Simulation summary

| Crystal | Symmetry | System | Functional | Remark | Result |
|---|---|---|---|---|---|
| monoclinic MoY$_2$O$_6$ | C2/c, No. 15 | holes | r2SCAN + spin-orbit coupling | - | highest power factor over relaxation time (300 K) 8.9 ×10¹⁰ W/(m K² s); highest power factor over relaxation time (600 K) 12 ×10¹⁰ W/(m K² s); highest power factor over relaxation time (900 K) 14 ×10¹⁰ W/(m K² s) |
| orthorhombic CrZn$_2$MgN$_4$ | Pmn2$_1$, No. 31 | - | r2SCAN | - | isochoric specific heat at 298 K 0.547 J/(g K) |
| monoclinic vanadium dioxide | C2/m, No. 12 | T = 600 K | r2SCAN+U | - | lattice thermal conductivity (a) 6.8 W/(m K); lattice thermal conductivity (b) 10 W/(m K); lattice thermal conductivity (c) 11 W/(m K) |
| tetragonal Al$_2$BaTe$_4$ | I422, No. 97 | - | r2SCAN and r2SCAN+rVV10 | - | static dielectric constant 10 |
| cubic Rh$_2$ZnSe$_4$ | Fd$\bar{3}$m, No. 227 | T = 300 K | r2SCAN | - | cubic forces at classical thermal displacements percent of harmonic 15; four phonon percent of heat carrying phonons scattering 4; tunnelling percent of conductivity 2 |
| rhombohedral Rh$_2$ZrHfSb$_2$ | R3m, No. 160 | T = 600 K | r2SCAN | - | lattice thermal conductivity 6.7 W/(m K); isotopically pure lattice thermal conductivity 6.8 W/(m K); lattice thermal conductivity in 100 nm grains 4.8 W/(m K); lattice thermal diffusivity 3.4 mm²/s; isochoric heat capacity 1.98 MJ/(m³ K); heat capacity weighted anharmonic linewidth percent of frequency 0.84 |
| chalcopyrite SnMgSb$_2$ | - | CB electrons | r2SCAN + spin-orbit coupling | The undoped crystal's own electrons and holes change the coefficient by 10 μV/K or more up to 10¹⁸ per cm³ at 900 K, and the second set's often at heavier doping and lower temperature too. Those values hang on the gap, and on giving electrons and holes the same relaxation time. r2SCAN usually makes a gap too narrow. HSE06 gives these bands a gap of 0.85 eV | highest power factor over relaxation time (300 K) 15 ×10¹⁰ W/(m K² s); highest power factor over relaxation time (600 K) 43 ×10¹⁰ W/(m K² s); highest power factor over relaxation time (900 K) 65 ×10¹⁰ W/(m K² s) |
| monoclinic SnPtS$_4$ | C2/m, No. 12 | T = 600 K | r2SCAN+rVV10 | - | lattice thermal conductivity 13 W/(m K); isotopically pure lattice thermal conductivity 13 W/(m K); lattice thermal conductivity in 100 nm grains 7.6 W/(m K); lattice thermal diffusivity 6.7 mm²/s; isochoric heat capacity 1.92 MJ/(m³ K); heat capacity weighted anharmonic linewidth percent of frequency 1.5 |